Task: estimate the r²SCAN result for Al1 Ga2 N4 Y1 (Pmm2, no. 25) (in the ScGa<sub>2</sub>AlN<sub>4</sub> lattice).
Answer: lowest optical phonon frequency at Γ (imaginary shown as negative) 106.3 cm-1, ⟨ε<sub>∞</sub>⟩ 5.659 and long-wavelength refractive index n<sub>∞</sub> averaged over polarisation directions 2.379

Task: estimate the MACE-MPA-0 (machine-learned potential) result for Al2 As3 B2 P1 (Cm, no. 8).
Answer: lowest optical phonon frequency at Γ (imaginary shown as negative) 81.64 cm-1

Q: What does WC give for C1 Ga1 Nb1 Sc2 (P4/mmm, no. 123)?
A: The lowest optical phonon frequency at Γ (imaginary shown as negative) is 111.9 cm-1.

Q: What does PBEsol give for C1 Hf3 N3 Ta1 (Pmmm, no. 47)?
A: The lowest optical phonon frequency at Γ (imaginary shown as negative) is 89.05 cm-1.

Task: estimate the r²SCAN result for As6 In7 P1 (R3m, no. 160) (ε_[11-20] = -2%, uniaxial).
Answer: lowest optical phonon frequency at Γ (imaginary shown as negative) 25.36 cm-1

Q: What does PBEsol give for C3 S1 Se2 Y6 (C2/m, no. 12) (P = 4.5 GPa)?
A: The lowest optical phonon frequency at Γ (imaginary shown as negative) is 130.3 cm-1.

Task: estimate the r²SCAN result for Al1 B2 N2 P1 (I-4m2, no. 119) (ε_[110] = +3%, uniaxial).
Answer: lowest optical phonon frequency at Γ (imaginary shown as negative) 251.0 cm-1

Task: estimate the HSE06 result for Ti3 Zn1 (P6<sub>3</sub>/mmc, no. 194).
Answer: lowest optical phonon frequency at Γ (imaginary shown as negative) -79.65 cm-1

Task: estimate the r²SCAN result for Br6 Li2 P1 Tl1 (R-3, no. 148).
Answer: lowest optical phonon frequency at Γ (imaginary shown as negative) 28.28 cm-1, ⟨ε<sub>∞</sub>⟩ 4.308 and long-wavelength refractive index n<sub>∞</sub> averaged over polarisation directions 2.075

Task: estimate the PET-OMAD-S (machine-learned potential) result for YLu3Zr2P6 (Amm2) (+1.5% biaxial strain in the (010) plane).
Answer: lowest optical phonon frequency at Γ (imaginary shown as negative) 51.75 cm-1

Task: estimate the HSE06 result for RhPd (I41/amd).
Answer: lowest optical phonon frequency at Γ (imaginary shown as negative) 137.8 cm-1

Q: What does PBEsol give for C3 Si2 (I-4m2, no. 119) (P = 5 GPa)?
A: The lowest optical phonon frequency at Γ (imaginary shown as negative) is 228.2 cm-1, the direction-averaged lattice contribution to the thermal conductivity at 300 K is 98.69 W/m-K, the 300 K lattice thermal conductivity (LTC) transverse to the c axis is 106.2 W/m-K and the direction-averaged lattice contribution to the thermal conductivity at 300 K with every element isotopically pure is 105.4 W/m-K.

Task: estimate the GFN1-xTB (tight binding) result for Bi4Se2S (R-3m) (at 3 GPa).
Answer: lowest optical phonon frequency at Γ (imaginary shown as negative) 37.32 cm-1

Task: estimate the optB88-vdW result for Ca1 Ge2 Ru2 (I4/mmm, no. 139).
Answer: lowest optical phonon frequency at Γ (imaginary shown as negative) 113.3 cm-1

Task: estimate the PET-OMAD-S+D3(BJ) (machine-learned potential) result for Ag1 Ga1 Hg2 Te4 (I-42m, no. 121) (+2.4% (001) biaxial strain).
Answer: lowest optical phonon frequency at Γ (imaginary shown as negative) 13.55 cm-1

Q: What does HSE06 give for O4 Ru1 Ta1 (Cmmm, no. 65)?
A: The lowest optical phonon frequency at Γ (imaginary shown as negative) is 62.35 cm-1.

Task: estimate the LDA result for Ca3 Ge1 O5 (P-43m, no. 215).
Answer: lowest optical phonon frequency at Γ (imaginary shown as negative) 152.8 cm-1, ⟨ε<sub>∞</sub>⟩ 3.682, long-wavelength refractive index n<sub>∞</sub> averaged over polarisation directions 1.919 and birefringence n<sub>∥</sub> − n<sub>⊥</sub> relative to the optic axis 0.000

Task: estimate the HSE06 result for LiYSTe (P3m1).
Answer: lowest optical phonon frequency at Γ (imaginary shown as negative) 99.45 cm-1

Q: What does HSE06 give for As1 Ga2 In2 P3 (P-4m2, no. 115)?
A: The lowest optical phonon frequency at Γ (imaginary shown as negative) is 54.23 cm-1.

Q: What does PET-OMat-S (machine-learned potential) give for As1 Ca1 Cu1 N1 (P4/nmm, no. 129)?
A: The lowest optical phonon frequency at Γ (imaginary shown as negative) is 74.32 cm-1.

Task: estimate the PBEsol result for BaAl2SiSn (P3m1).
Answer: lowest optical phonon frequency at Γ (imaginary shown as negative) 45.68 cm-1

Task: estimate the r²SCAN result for As2 Ba4 Br1 Cl1 (P2/m, no. 10) (in the Sr<sub>4</sub>As<sub>2</sub>ClBr lattice).
Answer: lowest optical phonon frequency at Γ (imaginary shown as negative) 36.96 cm-1

Q: What does r²SCAN give for Al1 O3 Ti1 (R-3, no. 148)?
A: The lowest optical phonon frequency at Γ (imaginary shown as negative) is -571.2 cm-1.

Task: estimate the r²SCAN result for Cu1 Ge2 Mn1 Y1 (I-4m2, no. 119) (+1.5% [110] uniaxial strain, lateral dimensions fixed).
Answer: lowest optical phonon frequency at Γ (imaginary shown as negative) 87.20 cm-1